Calculations on BaNd2PdO5 [P4/mbm] with r2SCAN yield a mh (∥ ab) of 4.7 m_e and an effective hole mass along the crystallographic c axis of 2.9 m_e.
With r²SCAN+rVV10, we obtain for Sn4SiSe6 [Cc, no. 9] an a-axis hole mass mh,a of 0.17 m_e, a mh* (⊥ ab plane) of 2.4 m_e and an effective mass of holes in the b direction of 5.5 m_e.
Calculations on BaZn2(PO4)2 [P21/c, no. 14] with r2SCAN yield an effective mass of holes in the b direction of 38 m_e and an effective mass of holes at an angle of 2° to [10−1] of 42 m_e.
With r2SCAN, we obtain for SrZrGe2O7 [C2, no. 5] a mh at 32° to [100] of 1.6 m_e, an effective hole mass along a direction tilted 32° from the normal to the a–b plane of 5.7 m_e and an effective mass of holes in the b direction of 12 m_e.